According to PBEsol on r2SCAN+rVV10 geometries, a free-standing (001) film of 5 cation layers cut from tetragonal (P42/nmc) Hf0.5Zr0.5O2 (indexed on a 3.6 × 3.6 × 5.2 Å cell, Hf and Zr in alternate planes, bare) (remark: not checked against measurements) has a surface energy γ (mean of both faces) of 1.4 J/m^2, a relative energy with the bulk monoclinic (P21/c) phase set to zero of 550.4 meV per cation, an energy of the parent bulk crystal relative to the bulk monoclinic (P21/c) phase of 106.7 meV per cation and an absolute vacuum-level difference between the two surfaces of 0.01 eV.
At the r2SCAN+rVV10//rev-vdW-DF2 level, the (011) surface of orthorhombic IrSi (iridium monosilicide) in Pnma (outer planes as cut: Si2/Ir2/Ir2/Si2 at depths of 0.0/0.8/1.1/1.8 Å, axes: 5.6 × 3.3 × 6.3 Å) (remark: not checked against measurements) shows a surface energy γ of 2.0 J/m^2.
At the LDA on r2SCAN+rVV10 geometries level, a slab model of the orthorhombic Pca21 HfO2 (001) surface (free-standing, 6 cation layers) (bulk P ∥ c, 1×2 cell, 2 × [OH⁻(ads) on the +P face, H⁺(ads) on the −P face] per 52 Å² cell) (remark: not checked against measurements) shows a surface energy γ (mean of both faces, relative to the crystal and free H2O at 0 K) of 1.3 J/m^2, a total energy referenced to the bulk monoclinic (P21/c) crystal and isolated H2O molecules at T = 0 K of 406.8 meV per cation and an energy of the parent bulk crystal relative to the bulk monoclinic (P21/c) phase of 48.6 meV per cation.
At the HSE06 on r2SCAN+rVV10 geometries level, an isolated slab with 6 metal-atom layers built from bulk antipolar Pbca ZrO2 in the (100) orientation (NH3 adsorbed on both surfaces at 2 per 27 Å² each, indexed to lattice parameters 10.1, 5.3 and 5.1 Å) (remark: not checked against measurements) shows a surface energy γ (mean of both faces, relative to the crystal and free NH3 at 0 K) of 0.6 J/m^2, a total energy referenced to the bulk monoclinic (P21/c) crystal and isolated NH3 molecules at T = 0 K of 217.1 meV per cation, an energy of the parent bulk crystal relative to the bulk monoclinic (P21/c) phase of 55.1 meV per cation and an adsorption energy per NH3 relative to the bare film (negative if favorable) of -0.977 eV.
At the r2SCAN on r2SCAN+rVV10 geometries level, free-standing TiO2 in the rutile structure (P42/mnm, (101) slab, thickness = 6 cation layers) (2×1 surface supercell (50 Å²), each surface carrying 2 additional O as peroxo species) (remark: not checked against measurements) shows a surface energy γ (mean of both faces, relative to the crystal and free O2 at 0 K) of 1.4 J/m^2, a surface peroxide formation energy E_f per extra O atom (bare slab reference, O2 reservoir, negative if favorable) of 0.311 eV and an absolute vacuum-level difference between the two surfaces of 0.00 eV.
According to rev-vdW-DF2, a monoclinic AlCu(100) slab in C2/m (outer planes as cut: Cu/Cu/Al/Al at depths of 0.0/0.2/1.0/1.3 Å, axes: 12.1 × 4.1 × 6.9 Å) (remark: not checked against measurements) has a surface energy γ (at mid-range chemical potentials) of 2.0 J/m^2, a surface energy γ (Al-poor limit) of 2.0 J/m^2 and a surface energy γ (Al-rich limit) of 2.1 J/m^2.
At the RPBE//rev-vdW-DF2 level, the (201) surface of RhSi in Pnma (outer planes as cut: RhSi/RhSi/Rh/Si at depths of 0.0/1.0/1.3/1.6 Å, axes: 5.6 × 3.1 × 6.4 Å) (remark: not checked against measurements) shows a surface energy γ of 2.0 J/m^2.
According to PBEsol on r2SCAN+rVV10 geometries, the 8-cation-layer α-Al2O3(0001) slab (corundum, R-3c) in vacuum (HCl adsorbed on both surfaces at 1 per 20 Å² each, indexed to lattice parameters 4.8, 4.8 and 13.0 Å) (remark: not checked against measurements) has a surface energy γ (mean of both faces, relative to the crystal and free HCl at 0 K) of 0.4 J/m^2, a total energy minus the energies of α-phase bulk (corundum, R-3c) and isolated HCl at 0 K of 57.3 meV per cation and an adsorption energy per HCl relative to the bare film (negative if favorable) of -1.801 eV.